Calculated properties

* SrB6O10 in P1: r2SCAN+rVV10 density 2.87 g/cm³, cohesive energy 6.73 eV/atom
* LiV2O5F in #8: r2SCAN+rVV10 density 3.56 g/cm³, energy above competing phases 27 meV/atom, cohesive energy 5.59 eV/atom
* pyrite-type PtBi2: r2SCAN density 13.13 g/cm³, energy above competing phases 13 meV/atom, cohesive energy 3.68 eV/atom, states at Fermi level 0.28 per eV per atom; vs measured: density = 13.526 g/cm³ (pyrite, 298 K)
* H2O in I41md: r2SCAN density 0.99 g/cm³; vs measured: H2O (ice Ih, P63/mmc): density = 0.92 g/cm³ (273 K)
* GeI2 in P63/mmc: r2SCAN+D4 density 5.00 g/cm³, energy above competing phases 130 meV/atom
* PdAuPb2 in P-3m1: r2SCAN density 12.51 g/cm³, energy above competing phases -2 meV/atom, states at Fermi level 0.38 per eV per atom
* PbO in #31: r2SCAN+rVV10 density 9.86 g/cm³, energy above competing phases 35 meV/atom, cohesive energy 4.21 eV/atom; vs measured: PbO (phase not stated): density = 9.5 g/cm³ (given as specific gravity), cohesive energy = 661.5 kJ/mol, or 3.428 eV per atom (298 K)
* Cs2NiVI6 in #225: r2SCAN+rVV10 density 5.22 g/cm³, energy above competing phases 98 meV/atom, cohesive energy 3.01 eV/atom
* K5NaC6O18 in #1: PBEsol density 2.10 g/cm³
* ZrBr in #166: r2SCAN+rVV10 density 5.66 g/cm³, energy above competing phases -45 meV/atom, cohesive energy 4.91 eV/atom, states at Fermi level 0.16 per eV per atom
* NaYSnF6 in #143: r2SCAN density 4.82 g/cm³, cohesive energy 4.95 eV/atom
* KBeBO3 in #176: r2SCAN+rVV10 density 2.40 g/cm³, energy above competing phases 53 meV/atom, cohesive energy 5.90 eV/atom